Task: estimate the B2GP-PLYP-D3(BJ)//ωB97X-D3(BJ) result for the gas-phase dissociative electron attachment e⁻ + HfCl3(OPh) → HfCl3 + OPh⁻ (remark: not checked against measurements).
Answer: thermochemical onset at 0 K 2.49 eV

Task: estimate the DFT-PBEsol result for the band of the rock of GeH3 bonded to Si (mixed with the motion of the slab's own bonds; 2 modes per cell) at the reacting site after the step GeH4(g) → GeH3* + H* (at the two atoms of one dimer (bare Si and bare Si)) on (2×1) reconstruction of clean Si(001) (slab model with a cell area of 2.4 nm²) (remark: not checked against measurements; the product may have lower forms; rough, from few k-points).
Answer: sum of the two in-plane components of the infrared intensity per cell 15 km/mol

Q: What does hybrid DFT (HSE06) give for a substitutional platinum impurity at the gallium site in GaAs (total spin moment of 1 μB in the 0 charge state and 0 μB in the -1 charge state) (remark: the spin is unsure; a lower electronic state was found; from an extrapolated curve; such barriers missed their lab check, and real ones can be far lower)?
A: The classical hole trapping barrier from configuration-coordinate potential energy curves, defect charge -1 before capture is 0.34 eV.

Q: What does optB86b-vdW on r²SCAN geometries give for a substitutional aluminum impurity at the nitrogen site in orthorhombic MoN (Pnma, #62) (remark: not checked against measurements; the perfect host can distort, which makes this less sure)?
A: The dissolution energy of Al with bulk Al and N2 as reference states is 6.00 eV.

Q: What does r²SCAN+rVV10 give for polar orthorhombic (Pca21) Hf0.5Zr0.5O2 with Al on 6.25% of the cation sites, Sc on 6.25% of the cation sites and compensating vacancies on 3.12% of the O sites (stress-free, one quasi-random Hf14Zr14Al2Sc2O62 cell) (remark: a more distorted form of the stress-free polar phase is lower)?
A: The average clamped static dielectric constant is 25.8, the clamped static relative permittivity along a (long axis) is 21.0, the ε22^S (static) is 24.9 and the low-frequency dielectric constant along [001], the polar axis, at constant strain is 31.3.

Task: estimate the r²SCAN + transition-state theory with a kT/h prefactor result for a Si dangling bond with three Si back-bonds in the near-interface region of Si(001) covered by Si2N2O (1.0 Å into the Si from interface 2, total charge 0, reaction: Si-H → bare Si + H on a nearby anion) (remark: one path at one site in one model; the same calculation in HSE06 missed its lab check).
Answer: log₁₀ of the forward reaction rate (s⁻¹) including zero-point energy at 125 °C -21.6, log₁₀ of the forward reaction rate (s⁻¹) including zero-point energy at 400 °C -7.3, log10 kr (s⁻¹, ZPE-corrected, T = 125 °C) -3.1 and log10 kr (s⁻¹, ZPE-corrected, T = 400 °C) 3.7

Task: estimate the r²SCAN+rVV10 result for K adsorbed on free-standing monolayer 1T-ZrS2 (remark: a shallow level, mostly set by the cell's size; depends on the cell's size; such values missed their lab check).
Answer: transition level ε(0/+1) measured from the VBM 1.34 eV, transition level ε(0/+1) measured down from the CBM 0.20 eV and vacuum-referenced (+1/0) charge transition level -5.46 eV

Task: estimate the r²SCAN ΔSCF on r²SCAN+rVV10 geometries result for a C atom (in C6H16NSi; bonded to H, N and 2 C; one of 2 alike) of reacted SiH3(NiPr2) (split into C6H16NSi (on Cu) and H (on Cu)) on clean (111) surface of copper (coverage = 1.14/nm2) (remark: not checked against measurements; other products may be lower).
Answer: initial-state part of the C 1s shift (relative to C bonded to H, N and 2 C in gaseous SiH3(NiPr2), after adding the adsorbate-free surface's work function) 1.06 eV

Q: What does HSE06-D3(BJ)//r²SCAN+rVV10 give for the reaction O-H* + HfCp(OMe)3 → O-Hf(C5H5)(OMe)2* + MeOH (HfCp(OMe)3 = (cyclopentadienyl)trimethoxohafnium) on amorphous HfO2 surface with an OH density of 6.7 nm⁻² (1.19 nm² periodic slab model) (remark: r2SCAN+rVV10 missed its lab check on barriers; one patch of a glass that a learned potential made)?
A: The activation barrier from the adsorbed state is 0.85 eV and the saddle-point energy relative to the isolated reactants is -1.93 eV.

Q: What does r²SCAN+rVV10 give for one He atom on free-standing graphene with a divacancy whose 4 rim atoms are replaced by N (at the transition state for passing through)?
A: The perpendicular distance to the sheet mid-plane is 0.00 Å, the lateral offset from the center of the defect is 0.00 Å, the Bader effective charge of He is -0.03 e, the minimum guest-to-sheet helium–nitrogen distance r_min is 2.02 Å, the guest-induced pore widening (mean lateral shift of the nearest atoms away from the guest) is 0.05 Å and the largest sheet-atom displacement is 0.29 Å.

Task: estimate the harmonic transition-state theory on rev-vdW-DF2 result for the reaction Ru(CH2C(CH)CH2)(cymene)* → Ru(cymene)* + CH2C(CH)CH2* on Ru(0001) (cymene: p-cymene) (remark: this method missed its lab check on barriers).
Answer: log10 of the forward rate constant in s⁻¹ at 200 °C 8.9, log10 of the forward rate constant in s⁻¹ at 300 °C 9.6, log10 of the forward rate constant in s⁻¹ at 400 °C 10.1 and log10 of the reverse rate constant in s⁻¹ at 300 °C, per site at unit coverages 10.0

Task: estimate the rev-vdW-DF2 with HSE06 band edges result for a substitutional copper impurity at the magnesium site in MgAl2O4 spinel (Δμi = 0 for all elements, relative to the elemental phases) (remark: not checked against measurements).
Answer: ΔHf (EF = E_VBM + Eg/2) 5.28 eV and stable charge state q at midgap EF 0.00 e